DFT results

At the r²SCAN+rVV10 level, a neutral Co-on-Se antisite in Ti6CoSe2 (P31m) (27-atom cell, from the pure elements) (remark: doubtful: it includes the strain energy of another functional's geometry) shows an E_f of 3.18 eV.

At the DFT-HSE06 level, a neutral Al-on-Cu antisite (site 2 of 3) in Ti5Cu3Al2 (P3m1) (40-atom cell, from the pure elements) (remark: doubtful: it includes the strain energy of another functional's geometry) shows an E_f of -0.73 eV.

According to DFT-PBEsol, neutral antisite cobalt on the zirconium sublattice in Sc-Zr-Co compound Sc2ZrCo3 (No. 164) (36-atom supercell, referenced to the pure elements) has an E_f of 1.95 eV.

According to DFT-PBEsol, neutral antisite iridium on the zinc sublattice in Zn-Ir-Sn compound ZnIr2Sn2 (No. 164) (30-atom supercell, referenced to the pure elements) has an E_f of 1.44 eV.

At the DFT-r2SCAN level, a neutral mercury-site vacancy (next to 2 S and 2 Se) in Hg3 S2 Se1 (No. 8) (36-atom supercell, referenced to the pure elements) shows an E_f of 2.36 eV.

According to DFT (LDA), a neutral oxygen-site vacancy (4-fold site) in B1 K1 O2 (No. 167) (48-atom supercell, referenced to the pure elements) (remark: doubtful: it includes the strain energy of another functional's geometry) has an E_f of 6.08 eV.

At the SOGGA level, a neutral P vacancy (site 7 of 7) in In3GaAl3P7 (Cm) (42-atom cell, from the pure elements) (remark: doubtful: it includes the strain energy of another functional's geometry) shows an E_f of 2.18 eV.

According to DFT-r2SCAN, a neutral lithium-site vacancy in FrLiMgTe2 (francium lithium magnesium telluride) (No. 119) (25-atom supercell, referenced to the pure elements) has an E_f of 3.03 eV.

At the PET-OMat-S (machine-learned potential) level, neutral antisite indium on the nickel sublattice (site 3 of 3) in Ni-Zn-In compound Ni5Zn4In (No. 123) (40-atom supercell, referenced to the pure elements) shows an E_f of 1.39 eV.

According to DFT-PBEsol, a neutral oxygen-site vacancy in Ag1 Bi3 Br2 O4 (No. 38) (30-atom supercell, referenced to the pure elements) has an E_f of 2.92 eV.

According to MACE-MPA-0 (machine-learned potential), a neutral S vacancy (site 1 of 4) in KYGeS4 (P21) (28-atom cell, from the pure elements) has an E_f of 1.88 eV.

According to DFT-HSE06, a neutral Cd interstitial in Cd3ZnS3Se (Amm2) (32-atom cell, from the pure elements) has an E_f of 2.54 eV.

According to DFT-HSE06, a neutral francium-site vacancy in Fr2Ni3S4 (francium nickel sulfide) (No. 69) (36-atom supercell, referenced to the pure elements) (remark: doubtful: it includes the strain energy of another functional's geometry) has an E_f of 2.91 eV.

According to MACE-MPA-0 (machine-learned potential), a neutral zinc-site vacancy in Ni-Zn-Al compound NiZn2Al6 (No. 157) (27-atom supercell, referenced to the pure elements) has an E_f of 0.81 eV.

At the DFT-PBEsol level, a neutral tin-site vacancy (site 1 of 3) in Se5 Sn5 Te1 (No. 2) (33-atom supercell, referenced to the pure elements) shows an E_f of 0.71 eV.

According to DFT-HSE06, a neutral iridium-site vacancy in Ir-Pd-Al compound IrPd3Al4 (No. 146) (32-atom supercell, referenced to the pure elements) (remark: doubtful: it includes the strain energy of another functional's geometry) has an E_f of 2.60 eV.